Simulation summary

Boltzmann equation in r2SCAN run on MgCdZn₂Te₄ [No. 82], temperature: 300 finished: orientation-averaged phonon thermal conductivity at 300 K from r²SCAN Boltzmann transport calculations = 7.10 W/(m K), 300 K lattice thermal conductivity (LTC) in the lowest-κ direction from r2SCAN Boltzmann transport calculations = 6.86 W/(m K), highest-to-lowest directional ratio of lattice thermal conductivity κ_l at 300 K obtained by solving the BTE with r2SCAN force constants = 1.05, mean ratio of phonon line width to phonon frequency at 300 K (DFT-BTE, r2SCAN) = 1.10 %, relative coherence contribution to the lattice thermal conductivity at 300 K (BTE, r2SCAN) = 1.00 %
Boltzmann equation in r2SCAN+rVV10 run on InSbSe₄ [No. 10], temperature: 300 (remark: without scattering by electrons) finished: orientation-averaged phonon thermal conductivity at 300 K from r²SCAN Boltzmann transport calculations = 4.54 W/(m K), 300 K lattice thermal conductivity (LTC) in the lowest-κ direction from r2SCAN Boltzmann transport calculations = 1.09 W/(m K), highest-to-lowest directional ratio of lattice thermal conductivity κ_l at 300 K obtained by solving the BTE with r2SCAN force constants = 6.26
Boltzmann equation in r2SCAN+rVV10 run on Cd₂ZnTe₃ [No. 44], temperature: 300 finished: orientation-averaged phonon thermal conductivity at 300 K from r²SCAN Boltzmann transport calculations = 4.46 W/(m K), κ_lat along the lowest-conductivity axis (T = 300 K, r2SCAN+rVV10) = 4.08 W/(m K), κ_L,max/κ_L,min (r2SCAN+vdW, 300 K) = 1.17, mean relative phonon linewidth at 300 K (dispersion-corrected r2SCAN) = 1.9 %, relative coherence contribution to the lattice thermal conductivity at 300 K (BTE, r2SCAN) = 1.69 %
Boltzmann equation in r2SCAN run on Li₂CdGeS₄ [No. 31], temperature: 300 finished: orientation-averaged phonon thermal conductivity at 300 K from r²SCAN Boltzmann transport calculations = 4.90 W/(m K), 300 K lattice thermal conductivity (LTC) in the lowest-κ direction from r2SCAN Boltzmann transport calculations = 3.58 W/(m K), highest-to-lowest directional ratio of lattice thermal conductivity κ_l at 300 K obtained by solving the BTE with r2SCAN force constants = 1.71, mean ratio of phonon line width to phonon frequency at 300 K (DFT-BTE, r2SCAN) = 1.40 %, relative coherence contribution to the lattice thermal conductivity at 300 K (BTE, r2SCAN) = 2.00 %
Boltzmann equation in r2SCAN run on SnGe2O6 [P42/mnm], temperature: 300 finished: orientation-averaged phonon thermal conductivity at 300 K from r²SCAN Boltzmann transport calculations = 24.42 W/(m K), 300 K lattice thermal conductivity (LTC) in the lowest-κ direction from r2SCAN Boltzmann transport calculations = 22.60 W/(m K), highest-to-lowest directional ratio of lattice thermal conductivity κ_l at 300 K obtained by solving the BTE with r2SCAN force constants = 1.24, mean ratio of phonon line width to phonon frequency at 300 K (DFT-BTE, r2SCAN) = 0.99 %, relative coherence contribution to the lattice thermal conductivity at 300 K (BTE, r2SCAN) = 2.04 %
Boltzmann equation in r2SCAN run on Sc₂SeS₂ [No. 70], temperature: 300 finished: orientation-averaged phonon thermal conductivity at 300 K from r²SCAN Boltzmann transport calculations = 5.10 W/(m K), smallest principal value of the lattice thermal conductivity tensor at 300 K calculated with the r²SCAN functional = 4.79 W/(m K), highest-to-lowest directional ratio of lattice thermal conductivity κ_l at 300 K obtained by solving the BTE with r2SCAN force constants = 1.13, mean ratio of phonon line width to phonon frequency at 300 K (DFT-BTE, r2SCAN) = 1.23 %, relative coherence contribution to the lattice thermal conductivity at 300 K (BTE, r2SCAN) = 6.56 %
Boltzmann equation in r2SCAN run on CdAlSbTe [No. 31], temperature: 300 finished: orientation-averaged phonon thermal conductivity at 300 K from r²SCAN Boltzmann transport calculations = 5.59 W/(m K), 300 K lattice thermal conductivity (LTC) in the lowest-κ direction from r2SCAN Boltzmann transport calculations = 4.40 W/(m K), highest-to-lowest directional ratio of lattice thermal conductivity κ_l at 300 K obtained by solving the BTE with r2SCAN force constants = 1.58, average frequency-normalised phonon broadening at 300 K at the r2SCAN level = 1.1 %, off-diagonal share of κ_lat at 300 K with the r2SCAN meta-GGA = 0.76 %
Boltzmann equation in r2SCAN run on Cu₂ZnSnTeSe₃ [No. 1], temperature: 300 finished: orientation-averaged phonon thermal conductivity at 300 K from r²SCAN Boltzmann transport calculations = 6.05 W/(m K), 300 K lattice thermal conductivity (LTC) in the lowest-κ direction from r2SCAN Boltzmann transport calculations = 5.75 W/(m K), highest-to-lowest directional ratio of lattice thermal conductivity κ_l at 300 K obtained by solving the BTE with r2SCAN force constants = 1.11, average frequency-normalised phonon broadening at 300 K at the r2SCAN level = 2.4 %, relative coherence contribution to the lattice thermal conductivity at 300 K (BTE, r2SCAN) = 1.79 %
Boltzmann equation in r2SCAN+rVV10 run on Mg₂Cd₂Te₃Se [No. 8], temperature: 300 finished: orientation-averaged phonon thermal conductivity at 300 K from r²SCAN Boltzmann transport calculations = 3.97 W/(m K), 300 K lattice thermal conductivity (LTC) in the lowest-κ direction from r2SCAN Boltzmann transport calculations = 3.38 W/(m K), highest-to-lowest directional ratio of lattice thermal conductivity κ_l at 300 K obtained by solving the BTE with r2SCAN force constants = 1.34, mean relative phonon linewidth at 300 K (dispersion-corrected r2SCAN) = 1.4 %, proportion of κ_lat due to interband phonon tunnelling at 300 K (r2SCAN with vdW interactions) = 1.50 %
Boltzmann equation in r2SCAN run on ZnBeS₂ [No. 122], temperature: 300, grain: 250 finished: orientation-averaged phonon thermal conductivity at 300 K from r²SCAN Boltzmann transport calculations = 21.14 W/(m K), 300 K lattice thermal conductivity (LTC) in the lowest-κ direction from r2SCAN Boltzmann transport calculations = 21.01 W/(m K), highest-to-lowest directional ratio of lattice thermal conductivity κ_l at 300 K obtained by solving the BTE with r2SCAN force constants = 1.01, mean ratio of phonon line width to phonon frequency at 300 K (DFT-BTE, r2SCAN) = 0.60 %, relative coherence contribution to the lattice thermal conductivity at 300 K (BTE, r2SCAN) = 1.00 %, orientationally averaged lattice thermal conductivity κ_lat for 250 nm grains at 300 K from the Boltzmann transport equation with r2SCAN = 9.75 W/(m K)
Boltzmann equation in r2SCAN run on Zn₃Al₂S₆ [No. 146], temperature: 300, grain: 1 finished: orientation-averaged phonon thermal conductivity at 300 K from r²SCAN Boltzmann transport calculations = 11.23 W/(m K), 300 K lattice thermal conductivity (LTC) in the lowest-κ direction from r2SCAN Boltzmann transport calculations = 10.64 W/(m K), highest-to-lowest directional ratio of lattice thermal conductivity κ_l at 300 K obtained by solving the BTE with r2SCAN force constants = 1.08, mean ratio of phonon line width to phonon frequency at 300 K (DFT-BTE, r2SCAN) = 1.22 %, relative coherence contribution to the lattice thermal conductivity at 300 K (BTE, r2SCAN) = 1.11 %, orientationally averaged lattice thermal conductivity κ_lat for 1 nm grains at 300 K from the Boltzmann transport equation with r2SCAN = 0.493 W/(m K)
Boltzmann equation in r2SCAN run on ZrSnO₄ [No. 13], temperature: 300, grain: 20 finished: orientation-averaged phonon thermal conductivity at 300 K from r²SCAN Boltzmann transport calculations = 12.46 W/(m K), 300 K lattice thermal conductivity (LTC) in the lowest-κ direction from r2SCAN Boltzmann transport calculations = 10.16 W/(m K), highest-to-lowest directional ratio of lattice thermal conductivity κ_l at 300 K obtained by solving the BTE with r2SCAN force constants = 1.36, mean ratio of phonon line width to phonon frequency at 300 K (DFT-BTE, r2SCAN) = 1.35 %, relative coherence contribution to the lattice thermal conductivity at 300 K (BTE, r2SCAN) = 3.04 %, isotropically averaged lattice contribution to the thermal conductivity for a crystallite size of 20 nm at 300 K (DFT, r2SCAN) = 4.89 W/(m K)
Boltzmann equation in r2SCAN run on 6H-carborundum [No. 186], temperature: 300, grain: 1 finished: orientation-averaged phonon thermal conductivity at 300 K from r²SCAN Boltzmann transport calculations = 369.56 W/(m K), 300 K lattice thermal conductivity (LTC) in the lowest-κ direction from r2SCAN Boltzmann transport calculations = 267.32 W/(m K), highest-to-lowest directional ratio of lattice thermal conductivity κ_l at 300 K obtained by solving the BTE with r2SCAN force constants = 1.57, mean ratio of phonon line width to phonon frequency at 300 K (DFT-BTE, r2SCAN) = 0.13 %, relative coherence contribution to the lattice thermal conductivity at 300 K (BTE, r2SCAN) = 0.20 %, orientationally averaged lattice thermal conductivity κ_lat for 1 nm grains at 300 K from the Boltzmann transport equation with r2SCAN = 2.83 W/(m K); vs experiment: thermal conductivity = 5 W/(cm K), or 500 W/(m K) (6H)
Boltzmann equation in r2SCAN+rVV10 run on Y₃ScO₆ [No. 146], temperature: 300 finished: orientation-averaged phonon thermal conductivity at 300 K from r²SCAN Boltzmann transport calculations = 9.56 W/(m K), 300 K lattice thermal conductivity (LTC) in the lowest-κ direction from r2SCAN Boltzmann transport calculations = 8.74 W/(m K), highest-to-lowest directional ratio of lattice thermal conductivity κ_l at 300 K obtained by solving the BTE with r2SCAN force constants = 1.14, mean ratio of phonon line width to phonon frequency at 300 K (DFT-BTE, r2SCAN) = 1.70 %, relative coherence contribution to the lattice thermal conductivity at 300 K (BTE, r2SCAN) = 3.00 %
Boltzmann equation in r2SCAN run on Ti(CO₃)₂ (titanium(IV) carbonate) [No. 205], temperature: 300, grain: 20 finished: orientation-averaged phonon thermal conductivity at 300 K from r²SCAN Boltzmann transport calculations = 1.27 W/(m K), 300 K lattice thermal conductivity (LTC) in the lowest-κ direction from r2SCAN Boltzmann transport calculations = 1.27 W/(m K), highest-to-lowest directional ratio of lattice thermal conductivity κ_l at 300 K obtained by solving the BTE with r2SCAN force constants = 1.00, mean ratio of phonon line width to phonon frequency at 300 K (DFT-BTE, r2SCAN) = 6.29 %, relative coherence contribution to the lattice thermal conductivity at 300 K (BTE, r2SCAN) = 49.37 %, isotropically averaged lattice contribution to the thermal conductivity for a crystallite size of 20 nm at 300 K (DFT, r2SCAN) = 1.17 W/(m K)
Boltzmann equation in r2SCAN run on AgCd2AlS4 [I-42m] finished: orientation-averaged phonon thermal conductivity at 300 K from r²SCAN Boltzmann transport calculations = 2.13 W/(m K), 300 K lattice thermal conductivity (LTC) in the lowest-κ direction from r2SCAN Boltzmann transport calculations = 2.10 W/(m K), highest-to-lowest directional ratio of lattice thermal conductivity κ_l at 300 K obtained by solving the BTE with r2SCAN force constants = 1.02, mean ratio of phonon line width to phonon frequency at 300 K (DFT-BTE, r2SCAN) = 2.53 %, relative coherence contribution to the lattice thermal conductivity at 300 K (BTE, r2SCAN) = 4.20 %